Calculated properties

Compound; Symmetry; Method; Formation energy from the elements [eV atom⁻¹]
V2Al5; P4/mbm; DFT (r2SCAN); -0.3